Q: What does HSE06 give for C on the O site in baddeleyite (zirconia) (charge +1, spin 1/2, on the O site with 3 Zr at a mean 2.09 Å, about C1 symmetry, nucleus: Zr with 7 O at 2.04 to 2.31 Å, 3.22 Å from the atom with the most spin) (remark: this charge is never the stable one)?
A: The CQ(⁹¹Zr) is -40.0 MHz, the electric field gradient asymmetry parameter is 0.63, the net spin within the atom's Voronoi cell is 0.011 electrons, the PAW-sphere s spin population of the atom is 0.002 electrons, the site-projected net spin of p character (PAW sphere) is 0.001 electrons and the atomic d spin population ρd (PAW sphere) is 0.007 electrons.

Q: What does HSE06 give for Al on Hf's site in HfZrO4 in Pc (polar orthorhombic phase, Hf and Zr in alternate (001) planes, charge 0, spin 1/2, about C1 symmetry, nucleus: Zr with 7 O at 2.01 to 2.40 Å, 2.4 Å from the atom with the most spin) (remark: a lower, rearranged state exists)?
A: The CQ(⁹¹Zr) is -51.1 MHz, the electric field gradient asymmetry parameter is 0.37, the net spin within the atom's Voronoi cell is -0.007 electrons, the PAW-sphere s spin population of the atom is -0.001 electrons and the atomic d spin population ρd (PAW sphere) is -0.005 electrons.